Simulation summary

Formula; Space group; System; Method; Remark; Result; experiment
NiCoTi2Ge2; Pmn2_1; -; DFT-PBE; -; electronic density of states near the Fermi level (within about 0.4 eV) 0.741 states/eV per atom; -
HfCo6Ge4Si2; P-6m2; -1% biaxial strain in the (11-20) plane; DFT-r2SCAN; -; "electronic density of states near the Fermi level (within about 0.4 eV) 0.534 states/eV per atom; total energy per atom referenced to zero strain 3.781 meV per atom; average in-plane normal stress (+ tensile, − compressive) -4.832 GPa"; -
NiCo2VSi2; P2_1/m; ε_[001] = +1%, uniaxial; revPBE; -; electronic density of states near the Fermi level (within about 0.4 eV) 0.868 states/eV per atom; -
Ga2Sc8BiYN12; C2/m; -; r2SCAN+SOC; -; electronic density of states near the Fermi level (within about 0.4 eV) 0.110 states/eV per atom; -
Mo2WNbS8; Pmm2; (010)-plane biaxial strain: -1%; optB88-vdW; -; electronic density of states near the Fermi level (within about 0.4 eV) 0.230 states/eV per atom; -
rock-salt LaSb; Fm-3m; -; DFT-PBE; -; electronic density of states near the Fermi level (within about 0.4 eV) 0.197 states/eV per atom; -
TaZrHfN3; P2_1/m; -; DFT (LDA); -; electronic density of states near the Fermi level (within about 0.4 eV) 0.348 states/eV per atom; -
xifengite (Fe5Si3); -; +2% biaxial strain parallel to (0001), zero out-of-plane strain; PW91; -; "electronic density of states near the Fermi level (within about 0.4 eV) 0.926 states/eV per atom; spin polarization near the Fermi level -46.50 %; max. atomic spin moment ms 1.824 Bohr magnetons"; unstrained Fe5Si3 (D8_8 (Mn5Si3 type), P63/mcm): ordered moment 1.05 μB (for Fe, 0 K, 4d site)
Be3C2Ge; P6_3/mmc; -; DFT-PBEsol; -; electronic density of states near the Fermi level (within about 0.4 eV) 0.185 states/eV per atom; -
NbVO4; I-4m2; ferromagnetically ordered; DFT-PBE; -; "electronic density of states near the Fermi level (within about 0.4 eV) 0.514 states/eV per atom; spin polarization near the Fermi level 87.03 %; max. atomic spin moment ms 1.495 Bohr magnetons"; -
Zn13Fe; C2/m; shear strain of +3% between the [100] and [010] directions; DFT-PBEsol; -; "electronic density of states near the Fermi level (within about 0.4 eV) 0.297 states/eV per atom; total energy per atom referenced to zero strain 2.591 meV per atom; shear stress 1.988 GPa"; -
CsCl-type MnHg; Pm-3m; -; DFT-r2SCAN; -; "electronic density of states near the Fermi level (within about 0.4 eV) 0.460 states/eV per atom; max. atomic spin moment ms 4.153 Bohr magnetons"; ordered moment 3.9 μB (for Mn, neutron diffraction)
Pt4Pd3NiSi8; Pm; +3% biaxial strain in the (001) plane; DFT-PBEsol; -; "electronic density of states near the Fermi level (within about 0.4 eV) 0.299 states/eV per atom; average in-plane normal stress (+ tensile, − compressive) 7.475 GPa"; -
Co12MoNb3; P4/mmm; (001)-plane biaxial strain: +2%; rSCAN; -; electronic density of states near the Fermi level (within about 0.4 eV) 0.974 states/eV per atom; -
Mo2WNbSe8; P3m1; -; PBE+D3(BJ); -; electronic density of states near the Fermi level (within about 0.4 eV) 0.217 states/eV per atom; -
LaB12Pb; P4/mmm; -; DFT (LDA); -; electronic density of states near the Fermi level (within about 0.4 eV) 0.094 states/eV per atom; -
Ga2Al2Ni7; P-6m2; (0001)-plane biaxial strain: -3%; DFT-PBE; -; "electronic density of states near the Fermi level (within about 0.4 eV) 0.572 states/eV per atom; total energy per atom referenced to zero strain 27.65 meV per atom; average in-plane normal stress (+ tensile, − compressive) -12.32 GPa"; -
Ta4NiAl11; C222; +1% biaxial strain in the (001) plane; DFT-PBE; -; electronic density of states near the Fermi level (within about 0.4 eV) 0.373 states/eV per atom; -
Bi; Pmma; -; DFT (LDA); doubtful; electronic density of states near the Fermi level (within about 0.4 eV) 0.537 states/eV per atom; -
In6Ag4Rb; P-6m2; -; SCAN; -; electronic density of states near the Fermi level (within about 0.4 eV) 0.301 states/eV per atom; -
Fe3Se4; C2/m; ferromagnetically ordered; r2SCAN+rVV10; -; "electronic density of states near the Fermi level (within about 0.4 eV) 0.576 states/eV per atom; spin polarization near the Fermi level -17.63 %; max. atomic spin moment ms 1.679 Bohr magnetons"; Fe3Se4 (monoclinic, pseudo NiAs type, C2/m): ordered moment 2.89 μB (powder, for Fe, 4.2 K, Fe(1) site, 2(c), neutron diffraction)
Fe7Ge4; P-6m2; -; DFT-r2SCAN; -; "electronic density of states near the Fermi level (within about 0.4 eV) 0.573 states/eV per atom; spin polarization near the Fermi level -40.58 %; max. atomic spin moment ms 2.806 Bohr magnetons"; -
NbTa2MnO8; Imm2; -; optB88-vdW; not the ground state; "electronic density of states near the Fermi level (within about 0.4 eV) 0.260 states/eV per atom; spin polarization near the Fermi level -43.86 %; max. atomic spin moment ms 4.169 Bohr magnetons"; -
TiTaN2; Pmm2; -; DFT-PBE; -; "electronic density of states near the Fermi level (within about 0.4 eV) 0.577 states/eV per atom; max. atomic spin moment ms 0.002 Bohr magnetons; total energy minus that of the Imm2 configuration in which 62% of pairs are unlike 14.30 meV per atom"; -